Task: estimate the r2SCAN on HSE06 geometries result for Mn_Si in 3C-SiC (3C polytype, charge -1, spin 2, about Cs symmetry, nucleus: C with 3 Si at 1.82 to 1.86 Å and 1 Mn at 2.01 Å, 2.01 Å from the atom with the most spin, mean of 2 alike).
Answer: net spin on the atom (in its Voronoi cell) -0.003 electrons

Task: estimate the r2SCAN result for an H atom (neighbours Zn at 1.60 Å (which has 3 O), Zn at 1.62 Å (3 O); nearest O at 2.44 and 2.69 Å) at an O vacancy holding two H (charge 0; as two H on metals; the missing O was bonded to 1 In and 2 Zn; nearest metals Zn at 2.0 Å, In at 2.1 Å, Zn at 2.3 Å, In at 3.4 Å and In at 3.4 Å) in indium zinc oxide (amorphous, 2 In per 1 Zn) (remark: such values missed their lab check, which had only other elements; a learned potential made the glass).
Answer: quadrupole coupling C_Q of ²H 0.064 MHz and field-gradient asymmetry η 0.73

Task: estimate the PBEsol (partly with r2SCAN force constants) + T-matrix and Boltzmann transport result for Al_Sn in tetragonal rutile SnO2 (neutral, 1 unpaired electron, 1e20 defects/cm³, averaged over directions) (remark: the same calculation in r2SCAN missed its lab check; leaves out scattering by the defect's spin or reorientation; sensitive to a small gap between the defect's levels).
Answer: lattice thermal conductivity at 200 K 38.8 W/(m K), lattice thermal conductivity at 400 K 20.7 W/(m K) and lattice thermal conductivity at 600 K 14.2 W/(m K)

Q: What does BEEF-vdW on rescaled rev-vdW-DF2 geometries give for one hafnium atom incorporated on the silicon sublattice of Ti5Si3 at 5.1 Å below the Si/Ti-terminated (0001) face (remark: the same calculation in rev-vdW-DF2 missed its lab check on pure metals)?
A: The substitution energy (Hf taken from solid Hf, Si returned to solid Si) is 3.87 eV.